Calculated properties

According to r²SCAN, an O atom (bonded to 3 In; 2.66 Å from the defect) at an O vacancy holding one H (charge -1; as H on metal; the missing O was bonded to 3 In; nearest metals In at 1.6 Å, In at 1.9 Å, In at 2.1 Å, Zn at 3.0 Å and Zn at 3.3 Å) in low-density non-crystalline InGaZnO4 (mass density 4.75 g/cm³) (remark: such values missed their lab check; a learned potential made the glass; it may ionize in a larger cell; metals trap two of the electrons, and in HSE06 such forms are almost never as stable as charge +1) has a quadrupole coupling C_Q of ¹⁷O of -3.10 MHz and a field-gradient asymmetry η of 0.60.

At the BEEF-vdW on rescaled rev-vdW-DF2 geometries level, subsurface O_i in NbSi2(10-12) (Si termination) (O adlayer at 4.9 at./nm² (5 at./cell), most weakly held atom buried at its energetically preferred site no more than 2.15 Å down, rest of the layer still on the surface) (remark: the same calculation in rev-vdW-DF2 missed its lab check on pure metals) shows an energy relative to O on the surface of 1.70 eV.